Computed values

Formula  Space group  Functional  Remark  Energy of mixing from InScO3 and AlScO3 in the C2/m structure [meV/atom]
Sc2InAlO6  Cm  DFT (PBE)  doubtful: the cell and its end members may not have kept one structure  82.28